Computed values

wurtzite AlN, zirconium–titanium complex (ZrAl–TiAl), charge 0, spin 1, about Cs symmetry, nucleus: Al with 4 N at 1.86 to 1.89 Å, 5.46 Å from the atom with the most spin, mean of 2 alike; PBEsol on HSE06 geometries (remark: the ground state is unsure); quadrupole coupling constant C_Q(²⁷Al) -2.05 MHz; local spin population from Voronoi analysis 0.006 electrons
alpha-Al2O3 in R-3c, Y on Al's site next to interstitial H, charge 0, spin 1/2, about C1 symmetry, nucleus: Al with 6 O at 1.87 to 1.97 Å and 1 H at 1.91 Å, 1.91 Å from the atom with the most spin; r²SCAN on HSE06 geometries (remark: this charge is never the stable one; the sign means little, as η is near 1); quadrupole coupling constant C_Q(²⁷Al) -1.65 MHz